Simulation summary

According to r2SCAN on HSE06 geometries, the zirconium–lanthanum complex (Zr_Hf–La_Hf) in monoclinic HfO2 (space group P21/c) (charge 0, spin 1/2, about C1 symmetry, nucleus: Hf with 7 O at 2.03 to 2.22 Å, 3.12 Å from the atom with the most spin) (remark: the isotropic part lacks core polarization) has a Hf-177 isotropic HFCC of -7.62 MHz and a ¹⁷⁷Hf anisotropic hyperfine parameter b (A∥ = a + 2b) of -0.34 MHz.
According to r2SCAN with half a core hole, an O atom (neighbours Zn at 1.93 Å (which has 4 O), Ga at 1.95 Å (4 O), Zn at 2.07 Å (4 O), Zn at 2.16 Å (4 O)) in a-Ga-Zn-O (cation ratio Ga:Zn = 1:1) (melt-quench model no. 8, without defects, 1 eV smearing, energy calibration from the experimental ZnO peak position) (remark: such values missed their lab check; a learned potential made the glass) has a X-ray absorption onset E_onset at the O K edge (0.25 Mb criterion) of 532.30 eV, a centroid energy of the O K-edge absorption spectrum between 528 and 548 eV of 538.48 eV and an E_peak of the O K-edge absorption (single peak) of 535.0 eV.
According to ωB97X-D3(BJ), the gas-phase protolysis PtF6 + CH3CH(CH3)OH → Pt(CH3CH(CH3)O)F5 + HF (remark: a species has a lower, rearranged form) has an entropy change of the reaction at 298 K and 1 bar of -0.6 J/(mol K) and a zero-point energy correction to the reaction enthalpy of -11.2 kJ mol⁻¹.
According to RPBE on r2SCAN+rVV10 geometries, a shorted capacitor of wurtzite Al0.67Sc0.33N (0001) between Mo(110) electrodes (8 cation planes thick, ordered alloy with zigzag chains of the rarer cation, bcc Mo strained to fit the film, abrupt single-domain model, with 1/3 N removed and 1/3 O added for each outermost cation at its top interface, polarized toward the top interface) (remark: the same calculation in HSE06 missed its lab check) has an n-type Schottky barrier with polarisation pointing away from the interface of 0.87 eV, an electron injection barrier at the electrode to which the polarization points of 0.74 eV, a hole Schottky barrier height with polarization pointing away from the interface of 2.06 eV and a hole injection barrier at the electrode to which the polarization points of 2.19 eV.
According to PBEsol on r2SCAN geometries, substitutional platinum on the silicon site (Pt_Si) in hexagonal NbSi2 (space group P6222) (remark: not checked against measurements) has a solution energy of Pt relative to bulk Pt and bulk Si of 0.97 eV.
According to DFT (PBEsol), adsorbed atomic S on the (0001) surface of Ru (space group P63/mmc) (unreconstructed, with the B step (close-packed, with a triangular microfacet), on the vicinal (01-19) surface with terraces 10.5 Å wide on average, between A and B steps in turn, one S per 8.1 Å of step, with S at the step, in an fcc hollow, bonded to 1 Ru of the terrace and 2 Ru of the step's edge) (remark: not checked against measurements) has an energy relative to the most stable terrace site of -0.09 eV.
At the transition-state theory on RPBE level, a single Ru adatom on Ta(110) with Mg in a quarter of its top layer (remark: not checked against measurements; the adatom is metastable, as it's lower once it enters or rearranges the surface; the added element's arrangement is assumed; the prefactor is assumed, and may be tenfold off) shows a single-path hopping rate in the most favourable direction at 25 °C of 6.7e-19 s⁻¹, a single-path hopping rate in the most favourable direction at 100 °C of 1.4e-12 s⁻¹, a single-path hopping rate in the most favourable direction at 250 °C of 2.4e-05 s⁻¹ and a single-path hopping rate in the most favourable direction at 400 °C of 0.27 s⁻¹.
According to r2SCAN-D4//rev-vdW-DF2, the sublimation Au2(C10H17N2)2(s) → Au2(C10H17N2)2(g) (C10H17N2 has SMILES CC1(C)CC2CC(C)(C)[N-]C2=N1) (molecular crystal, space group Pbca, 4 formula units per primitive cell) (remark: the same calculation in rev-vdW-DF2 missed its lab check on differences between like compounds) has a ΔH_sub(298 K) of 147.1 kJ mol⁻¹.
According to TASK on r2SCAN geometries, the F-43m GaP host with sulfur incorporated at 3.12% of the phosphorus lattice positions (7.7×10²⁰ cm⁻³) (periodic neutral impurities, r2SCAN lattice of the undoped host, spin-orbit coupling neglected) (remark: the same calculation in HSE06 missed its lab check) has a calculated E_g(charged) − E_g(neutral) for the undoped host with as many extra electrons in jellium of -0.023 eV.
At the RPBE level, 3-atom Sn cluster on the Ag(111) surface (most stable configuration found, no reaction with the surface) (remark: the same calculation in r2SCAN+rVV10 missed its lab check) shows an E_b/n relative to isolated adatoms (positive = attractive) of 0.53 eV, an adatom detachment energy (one atom, final state an isolated adatom) of 0.89 eV and a binding energy per atom relative to free atoms (positive = bound) of 2.78 eV.
At the PBEsol ΔSCF on r2SCAN+rVV10 geometries level, a C atom (bonded to 3 H and Si; one of 3 alike) of intact adsorbed SiMe3(OH) on pristine molybdenum (110) substrate (θ = 0.89 nm⁻²) (remark: not checked against measurements) shows a core-level C 1s binding-energy shift (relative to C bonded to 3 H and Si in gaseous SiMe3(OH), after adding the adsorbate-free surface's work function) of -0.83 eV.
According to HSE06 ΔSCF on r2SCAN+rVV10 geometries, a C atom (in C2H5O; bonded to 3 H and C) of reacted EtOH (split into C2H5O (on Al) and H (on O)) on bare amorphous Al2O3 substrate (θ = 0.90 nm⁻²) (remark: one small patch, and a learned potential made the glass; other products may be lower) has an E_B(C 1s) (adsorbate-free surface E_vac = 0, calibrated to one experimental line) of 289.95 eV.
At the r2SCAN+rVV10 level, the band of the symmetric Si-Cl stretch of Cl bonded to Si (one mode per cell) at the reacting site after the step SiH2Cl2(g) → SiHCl2* + H* (at the two atoms of one dimer (bare Ge and bare Ge)) on germanium (001) (clean, 2x1 reconstruction) (slab model with a cell area of 2.6 nm²) (remark: the product may have lower forms) shows a harm. freq. of 516 1/cm and a harmonic frequency ω of the deuterated analog (D for H) of 501 1/cm.
At the DFT (r2SCAN) level, a freestanding NW (wire axis ∥ [2-1-10], D = 1.18 nm) of hexagonal TaSi2 (space group P6222) (36 atoms per unit cell, composition Ta12Si24, T = 300 K, transport along the wire axis) (remark: not checked against measurements; partly reconstructed from the ideal cut; magnetic here, unlike the bulk, perhaps spuriously) shows a Sharvin conductance of 2.78 G₀, a ballistic Landauer conductance per cross-sectional area G/A of 0.198 ×10¹⁵ S/m², a ballistic conductance per unit area normalised by its bulk value of 0.531, a ratio of electrical conductivity to that of the bulk for a common constant relaxation time of 0.257 and a percentage of ballistic conductance carried by majority-spin electrons of 46 %.
According to DD-PBE0 on HSE06 geometries, the silicon–gallium complex (Si_As–Ga_As) in zinc-blende GaAs (charge +1, spin 1, about Cs symmetry, nucleus: Ga with 3 As at 2.42 to 2.45 Å and 1 Ga at 2.55 Å, 2.55 Å from the atom with the most spin, mean of 2 alike) (remark: the ground state is unsure; the isotropic part lacks core polarization) has an isotropic hyperfine parameter a(⁶⁹Ga) of 51.7 MHz and a ⁶⁹Ga anisotropic hyperfine parameter b (A∥ = a + 2b) of 25.8 MHz.
According to DFT (r2SCAN), Pb at the coincidence interface of Mo(001) with TiN(001) (substituting on the most compressed Mo site, one solute atom per 0.79 nm², matched at 8:9 surface cells, rotated by 45°, TiN strained by -0.7% and -0.7%) (remark: not checked against measurements; an idealized interface, with no sites tried inside the TiN) has an energy change on moving the solute from a substitutional site in bulk Mo to the segregation site of -0.12 eV.
According to PBEsol (partly with r2SCAN force constants) + T-matrix and Boltzmann transport, Nb on Ga's site in β-Ga2O3 (space group C2/m) (octahedral Ga site, charge +1, 1 unpaired electron, no free-carrier scattering, 1e20 defects/cm³) (remark: the same calculation in r2SCAN missed its lab check on dopants that give free carriers; the defect's scattering is probably a little low; leaves out scattering by the defect's spin or reorientation; the longest shear waves are probably too slow) has a mean inverse phonon lifetime at 1 THz from defect-induced force-constant changes alone of 0.10 ns⁻¹.
According to r2SCAN+rVV10//rev-vdW-DF2, the reaction Ni(Cp)* → Ni(cyclo[CCHCHCHCH])* + H* on Si-terminated NiSi2(111) precovered with 15.6 Ni per nm² (1.15 nm² cell) (remark: the same calculation in rev-vdW-DF2 missed its lab check on clean surfaces' barriers; it binds differently on the clean surface) has a transition-state destabilization relative to the clean surface, both energies referenced to the gas (positive = less stable) of -1.06 eV.
According to RPBE on rescaled rev-vdW-DF2 geometries, inward diffusion of B on ferromagnetic Ni (111) (B coverage 2.1 × 10¹⁴ cm⁻², on-surface → subsurface (to 2.15 Å depth), lowest-energy site for each) (remark: not checked against measurements) has an effective barrier for the overall process, ZPE not included of 0.82 eV.
According to r2SCAN+rVV10, the band of the bend of SiH bonded to three Si (8 modes per cell) beside the reacting site before the step SiCl4(g) → SiCl3* + Cl* (at two bonded surface atoms (bare Si and bare Si)) on otherwise H-terminated Si(110) (slab model with a cell area of 1.3 nm²) has an intensity-weighted average harmonic wavenumber of 626 1/cm and a harmonic frequency ω of the deuterated analog (D for H) of 466 1/cm.
At the LC-ωPBE-D3(BJ)/SMD//B3LYP-D4 level, the aqueous oxidation of the Si-Si bond of SiF3-SiF3 (a cluster model of silicon) by peracetic acid (stepwise oxidation mechanism, 3 additional explicit waters, etchant concentration 1 mol/L) (remark: this method missed its lab check; the change with temperature is unreliable) shows a log10 of the reaction rate per bond in 1/s from the Eyring equation at 80 °C with 1 M etchant of 7.3.
At the hybrid DFT (HSE06) level, the fluorine–vacancy complex (F_i–V_Si) in 4H-SiC (lowest-energy configuration for each charge state) (remark: the spin is unsure; its two charges lie on unlike sites or axes; not checked against measurements) shows a (-/2-) defect level above the top of the valence band of 2.58 eV, a d(E_T − E_V)/dp, -1/-2 level of 11 meV/GPa and a pressure coefficient of the (-1/-2) transition level relative to the conduction band, as depth below the CBM of -9 meV/GPa.
At the HISS level, an O vacancy with added 2 H near the interface of amorphous Al2O3 on ZnO(11-20) (0.5 Å into the ZnO from interface 1) (remark: one site in one model; the passivant doesn't stay bonded at the defect; a nearby site is lower; a lower state of another sort isn't counted; the same calculation in HSE06 missed its lab check) shows a +4/+2 trap level above the ZnO valence band edge of 1.82 eV.
According to HSE06 on r2SCAN geometries, an O atom (bonded to 3 Ga; 3.73 Å from the defect) at interstitial H (charge -1; as a hydroxyl; nearest metals Ga at 2.4 Å, Ga at 2.5 Å, Ga at 2.5 Å, Ga at 2.7 Å and Ga at 2.8 Å) in a-In-Ga-O (cation ratio In:Ga = 1:5) (remark: such values missed their lab check; a learned potential made the glass; metals trap two of the electrons, and in HSE06 such forms are almost never as stable as charge +1) has a ¹⁷O quadrupolar coupling constant C_Q of 6.27 MHz.